First-principles data

DFT-r2SCAN run on Th2Ta6O19 (space group P63/mcm) finished: occupation n_2p per O atom = 4.8, barycentre of the filled part of the O 2p band referenced to the valence band edge Ev = -2.23 eV
r²SCAN+rVV10 run on BaAgSb (space group P-6m2) finished: occupation n_5p per Ba atom = 6.0, barycentre of the filled part of the Ba 5p band referenced to the valence band edge Ev = -14.18 eV, occupation n_4d per Ag atom = 9.9, barycentre of the filled part of the Ag 4d band referenced to the valence band edge Ev = -5.29 eV, occupation n_5s per Sb atom = 1.7, barycentre of the filled part of the Sb 5s band referenced to the valence band edge Ev = -9.48 eV